DFT results

[WC] tetragonal Li2HgSiSe4 [I-42m] (remark: without LO-TO splitting): highest zone-center phonon frequency = 445 cm-1
[PBE0] 4H-ZnS [P63mc]: computed band gap = 3.9 eV; vs expt.: band gap 3.85 eV (4H)
[AM05] monoclinic Co2Pt3 [C2/m]: net magnetic moment = 1.0 μB/atom
[HSE06] orthorhombic PbTi2SnO6 [Amm2], -0.5% [100] uniaxial strain: lattice constant a = 3.779 Å, lattice constant b = 7.581 Å, lattice constant c = 9.492 Å, density = 6.321 g/cm³, mean distance to the nearest neighbour = 1.957 Å, shortest distance from Pb to its first shell of neighbours = 2.539 Å